crystal; space group; theory; theoretical smallest direct gap [eV]
YOCl; #166; optPBE-vdW; 4.738